compound & symmetry & theory & result \\
\hline
V4ZnC2S & P-6m2 & r2SCAN & average DOS within approximately ±0.2 eV of the Fermi level 0.674 states/eV per atom \\
RuPt2Li & P4/mmm & PBEsol & average DOS within approximately ±0.2 eV of the Fermi level 0.904 states/eV per atom; ⟨v$_{F}$⟩ 3.922 10⁵ m/s; Hill shear modulus 93.83 GPa; E$_{Hill}$ 229.7 GPa; elastic tensor component C$_{11}$ 411.9 GPa; elastic tensor component C$_{12}$ 54.81 GPa \\
ZnCu$_{2}$Hf$_{3}$ & P4/mmm & AM05 & average DOS within approximately ±0.2 eV of the Fermi level 1.202 states/eV per atom; spin polarization ratio near the Fermi energy -2.96 %; max. atomic spin moment m$_{s}$ 0.242 Bohr magnetons \\
AgLuO & P4/nmm & HISS & average DOS within approximately ±0.2 eV of the Fermi level 0.156 states/eV per atom; Hill shear modulus 29.42 GPa; E$_{Hill}$ 78.10 GPa; elastic tensor component C$_{11}$ 127.6 GPa; elastic tensor component C$_{12}$ 78.63 GPa; elastic tensor component C$_{13}$ 40.51 GPa \\
CuNiAgHf & Pmmm & HSE06 & average DOS within approximately ±0.2 eV of the Fermi level 0.419 states/eV per atom; ⟨v$_{F}$⟩ 6.100 10⁵ m/s \\
GaNiF$_{6}$ & R$\bar{3}$ & PBEsol & average DOS within approximately ±0.2 eV of the Fermi level 0.484 states/eV per atom; spin polarization ratio near the Fermi energy 99.82 %; max. atomic spin moment m$_{s}$ 0.803 Bohr magnetons \\
Ru$_{2}$PtTi & P4/mmm & LDA & average DOS within approximately ±0.2 eV of the Fermi level 0.999 states/eV per atom; ⟨v$_{F}$⟩ 4.192 10⁵ m/s \\
InAu$_{3}$ & Pmmn & MS0 & average DOS within approximately ±0.2 eV of the Fermi level 0.286 states/eV per atom \\